## BiLuO4 (P4/nbm), (101) facet
r2SCAN results
E_surf: 1.14 J/m²